Calculated properties

Within r²SCAN+D3(BJ), ZnSnF6 in R-3 (-3% biaxial strain in the (0001) plane) is found to have a mean high-frequency relative permittivity of 2.301, an orientationally averaged refractive index in the long-wavelength limit of 1.517 and a birefringence Δn (n_e − n_o) of 0.020. Within r²SCAN+D3(BJ), Sc2S3 in Fddd is found to have a mean high-frequency relative permittivity of 7.084 and an orientationally averaged refractive index in the long-wavelength limit of 2.662. Within r²SCAN+D3(BJ), ε-Bi2O3 (+1.5% biaxial strain in the (100) plane) is found to have a mean high-frequency relative permittivity of 5.096 and an orientationally averaged refractive index in the long-wavelength limit of 2.257. As measured, unstrained Bi2O3 (monoclinic, P21/c) has a refractive index of 2.45 (at 589 nm, only one index listed). InAl2N3 in P3m1 (+1.5% biaxial strain in the (10-10) plane) was studied in r2SCAN meta-GGA (remark: doubtful), where its mean high-frequency relative permittivity equals 5.228 and its orientationally averaged refractive index in the long-wavelength limit equals 2.287.